Simulation summary

compound	symmetry	case	functional	result
In<sub>2</sub>CoZrHf<sub>5</sub>	No. 38	-	PBEsol	ΔH<sub>f</sub> -0.25 eV atom⁻¹
(010)-oriented Bi<sub>2</sub>Ba<sub>2</sub>O<sub>2</sub>Te<sub>3</sub> surface	No. 12	4.3 Å slab	optPBE-vdW	electron affinity (EA) 3.17 eV